Simulation summary

TASK on r2SCAN geometries predicts that F-43m 3C-SiC with B impurities filling 3.7% of the C sites (N_B = 1.8×10²¹ cm⁻³) (periodic array of neutral dopants, at the undoped r2SCAN lattice, no spin-orbit coupling) (remark: not checked against measurements; its carriers are neither clearly free nor bound; the valence band edge is ill-defined) has a theoretical mean in-gap impurity-band position ⟨EIB⟩ − E_VBM (minority spin) of 0.26 eV, a theoretical lower edge of the spin-down (minority) in-gap impurity band relative to EV of -0.17 eV, a theoretical upper edge of the minority-spin impurity band in the gap, measured from the valence band maximum of 0.57 eV, a filling fraction of the minority-spin dopant-induced band in the bandgap of 55 %, a B character of the minority-spin in-gap impurity band of 20 % and a weight of the minority-spin in-gap impurity band on the neighbors of B of 20 %.